According to GGA-PBEsol, an In_Ge center (site 5 of 5) in SnGe₅ (P2₁, #4) (1 in 20) has a substitution energy E_sub of 0.50 eV.
According to GGA-PBEsol, Na substituting for Mn in hexagonal Mn3Ge (P63/mmc) (1 in 18) has a substitution energy E_sub of 2.96 eV.